Compound	Case	Functional	Remark	Average bond distance in metal layer 1 counting inward from the surface (mean of top and bottom) [Å]	Average bond distance in metal layer 2 counting inward from the surface (mean of top and bottom) [Å]	Average bond distance in metal layer 3 counting inward from the surface (mean of top and bottom) [Å]	Average bond distance in metal layer 4 counting inward from the surface (mean of top and bottom) [Å]
a free-standing (110) film of 8 cation layers cut from polar orthorhombic (Pca21) Hf0.5Zr0.5O2	polar axis c, Hf and Zr in alternate planes, with 1 × (O added as a peroxide) on each face per 37 Å² cell	r²SCAN+rVV10	not checked against measurements	2.107	2.121	2.137	2.136